First-principles data

- IrCuIn2 (Amm2), 193Ir Mössbauer spectrum: r2SCAN quadrupole splitting (Ir) 1.91 mm/s, field gradient Vzz (Ir) 12.3 ×10²¹ V/m², field gradient's asymmetry (Ir) 0.09
- Y2Zr3Ir2 (C2/m), 193Ir Mössbauer spectrum: r2SCAN quadrupole splitting (Ir) -4.31 mm/s, field gradient Vzz (Ir) -26.0 ×10²¹ V/m², field gradient's asymmetry (Ir) 0.68
- IrSi64 (R-3m), 193Ir Mössbauer spectrum: r2SCAN quadrupole splitting (Ir) 5.41 mm/s, field gradient Vzz (Ir) 35.1 ×10²¹ V/m², field gradient's asymmetry (Ir) 0.00
- VRh6Ir (P4/mmm), 193Ir Mössbauer spectrum: r2SCAN quadrupole splitting (Ir) 0.68 mm/s, field gradient Vzz (Ir) 4.42 ×10²¹ V/m², field gradient's asymmetry (Ir) 0.00
- Ba2Rh3IrSb4 (P-4m2), 193Ir Mössbauer spectrum: r2SCAN quadrupole splitting (Ir) -0.42 mm/s, field gradient Vzz (Ir) -2.72 ×10²¹ V/m², field gradient's asymmetry (Ir) 0.00
- PrAuSn (P63mc), 197Au Mössbauer spectrum: r2SCAN quadrupole splitting (Au) 1.16 mm/s, field gradient Vzz (Au) 10.9 ×10²¹ V/m², field gradient's asymmetry (Au) 0.00
- Y5AuGa2 (I4/mcm), 197Au Mössbauer spectrum: r2SCAN quadrupole splitting (Au) -0.67 mm/s, field gradient Vzz (Au) -6.35 ×10²¹ V/m², field gradient's asymmetry (Au) 0.00
- Ti3IrTe6 (R-3), 193Ir Mössbauer spectrum: r2SCAN quadrupole splitting (Ir) -0.52 mm/s, field gradient Vzz (Ir) -3.36 ×10²¹ V/m², field gradient's asymmetry (Ir) 0.00
- Cs6AuH3Br2 (C2/m), 197Au Mössbauer spectrum: r2SCAN+rVV10 quadrupole splitting (Au) 0.28 mm/s, field gradient Vzz (Au) 2.68 ×10²¹ V/m², field gradient's asymmetry (Au) 0.02
- Y4MgAu (F-43m), 197Au Mössbauer spectrum: r2SCAN quadrupole splitting (Au) 5.01 mm/s, field gradient Vzz (Au) 47.2 ×10²¹ V/m², field gradient's asymmetry (Au) 0.00
- CaAlIrO6 (P-31c), 193Ir Mössbauer spectrum: r2SCAN quadrupole splitting (Ir) 1.58 mm/s, field gradient Vzz (Ir) 9.95 ×10²¹ V/m², field gradient's asymmetry (Ir) 0.41
- Mg3Ag3Au2 (Pmmm), 197Au Mössbauer spectrum: r2SCAN quadrupole splitting (Au) -0.64 mm/s, field gradient Vzz (Au) -5.83 ×10²¹ V/m², field gradient's asymmetry (Au) 0.43
- Fe2IrZn (P4/mmm), 193Ir Mössbauer spectrum: r2SCAN quadrupole splitting (Ir) -2.73 mm/s, field gradient Vzz (Ir) -17.7 ×10²¹ V/m², field gradient's asymmetry (Ir) 0.00
- GaIrSe3 (P21/m), 193Ir Mössbauer spectrum: r2SCAN+rVV10 quadrupole splitting (Ir) 2.10 mm/s, field gradient Vzz (Ir) 12.2 ×10²¹ V/m², field gradient's asymmetry (Ir) 0.87
- YAuGa (Pnma), 197Au Mössbauer spectrum: r2SCAN quadrupole splitting (Au) 2.09 mm/s, field gradient Vzz (Au) 19.6 ×10²¹ V/m², field gradient's asymmetry (Au) 0.15
- Y3AuC (Pnma), 197Au Mössbauer spectrum: r2SCAN quadrupole splitting (Au) -0.91 mm/s, field gradient Vzz (Au) -7.99 ×10²¹ V/m², field gradient's asymmetry (Au) 0.68
- SrAuIn (Pnma), 197Au Mössbauer spectrum: r2SCAN quadrupole splitting (Au) 2.51 mm/s, field gradient Vzz (Au) 23.6 ×10²¹ V/m², field gradient's asymmetry (Au) 0.04
- CaHfTaIr2 (I-4m2), 193Ir Mössbauer spectrum: r2SCAN quadrupole splitting (Ir) -3.79 mm/s, field gradient Vzz (Ir) -24.2 ×10²¹ V/m², field gradient's asymmetry (Ir) 0.31
- AuSbAs (P213), 197Au Mössbauer spectrum: r2SCAN quadrupole splitting (Au) 0.00 mm/s, field gradient Vzz (Au) -0.033 ×10²¹ V/m², field gradient's asymmetry (Au) 0.00
- Sc2IrSi2 (C2/m), 193Ir Mössbauer spectrum: r2SCAN quadrupole splitting (Ir) 2.10 mm/s, field gradient Vzz (Ir) 12.8 ×10²¹ V/m², field gradient's asymmetry (Ir) 0.62
- Y2Ni2Ir (C2/c), 193Ir Mössbauer spectrum: r2SCAN quadrupole splitting (Ir) -2.35 mm/s, field gradient Vzz (Ir) -15.2 ×10²¹ V/m², field gradient's asymmetry (Ir) 0.12
- HoIr (Pm-3m), 193Ir Mössbauer spectrum: r2SCAN quadrupole splitting (Ir) -0.50 mm/s, field gradient Vzz (Ir) -3.27 ×10²¹ V/m², field gradient's asymmetry (Ir) 0.00
- IrTe6Br3 (R-3c), 193Ir Mössbauer spectrum: r2SCAN+rVV10 quadrupole splitting (Ir) -0.42 mm/s, field gradient Vzz (Ir) -2.72 ×10²¹ V/m², field gradient's asymmetry (Ir) 0.00
- Pd3Au2B (Immm), 197Au Mössbauer spectrum: r2SCAN quadrupole splitting (Au) -0.16 mm/s, field gradient Vzz (Au) -1.51 ×10²¹ V/m², field gradient's asymmetry (Au) 0.26